First-principles data

Task: estimate the DFT-PBEsol result for monoclinic ordered Ge$_{0.5625}$Si$_{0.4375}$ (space group #6).
Answer: average volume per atom 21.6 Å³/atom

Task: estimate the DFT-r2SCAN result for orthorhombic intermetallic LaIn$_{2}$ (space group #74).
Answer: average volume per atom 28.5 Å³/atom

Q: What does DFT-PBE give for orthorhombic tantalum titanium carbide (Ta$_{2}$TiC$_{3}$) (space group #71) ((010) biaxial strain, ε = -1%)?
A: The average volume per atom is 10.7 Å³/atom.

Task: estimate the DFT-PBE result for rhombohedral intermetallic PdFe (space group #166).
Answer: average volume per atom 13.9 Å³/atom

Q: What does r2SCAN+rVV10 give for orthorhombic GaB$_{2}$N$_{3}$ (space group #42)?
A: The average volume per atom is 10.2 Å³/atom.

Q: What does DFT-PBEsol give for cubic intermetallic V$_{3}$Al (space group #223)?
A: The average volume per atom is 13.4 Å³/atom.

Task: estimate the DFT-PBE result for tetragonal intermetallic Ag$_{2}$NiSn (space group #129) ((110) biaxial strain, ε = +3%).
Answer: average volume per atom 17.6 Å³/atom

Task: estimate the SevenNet-0+D3(BJ) (machine-learned potential) result for rhombohedral ordered Ga$_{0.5}$Al$_{1.5}$O$_{3}$ (space group #148) (ordered R-3 structure with 12% unlike-atom pairs).
Answer: average volume per atom 8.9 Å³/atom

Task: estimate the DFT-PBEsol result for monoclinic cobalt nickel silicide (CoNi$_{3}$Si$_{4}$) (space group #6).
Answer: average volume per atom 11.7 Å³/atom

Task: estimate the DFT-PBE result for orthorhombic aluminum tantalum sulfide (AlTaS$_{4}$) (space group #65).
Answer: average volume per atom 20.0 Å³/atom

Q: What does DFT-PBEsol give for hexagonal gold manganese phosphide (AuMnP) (space group #189)?
A: The average volume per atom is 15.1 Å³/atom.

Task: estimate the PET-OMat-S (machine-learned potential) result for Ru2CoNi2Si10 (space group R3m).
Answer: average volume per atom 14.0 Å³/atom